Formula	Symmetry	System	Functional	Remark	Result	experimental value
Bi4SSe5	Pm	sheet, 1 layer	PET-OMat-S+D3(BJ) (machine-learned potential)	-	formation energy -0.3 eV per atom	-
Ag3Au	-	(0001)-cut slab, slab thickness of about 9 Å	WC	-	work function 4.7 eV	-
GeSb2STe3	R3m, no. 160	nanosheet, 1 monolayer	r²SCAN+rVV10	doubtful	electron affinity 4.2 eV	-
(10-10) δ′-NbN surface	-	5.2 Å thick film	PBE	-	work function 3.5 eV	NbN (phase not stated): work function 3.92 eV
tetragonal perovskite HfSrO3	-	-	r2SCAN	-	volume 14 Å³ per atom	-
ScNbGa2	-	(110) film, about 8 Å thick, with Ti for the outermost Nb	optB88-vdW	-	calculated band gap 0.0 eV	-
KInTe2	I4/mcm	neutral Te vacancy, 32-atom cell, from the pure elements	r2SCAN	-	formation energy 2.2 eV	-
(010) AlGaS3 surface	Cc, no. 9	12.8 Å thick film	PBEsol	-	surface energy 0.5 J/m²	-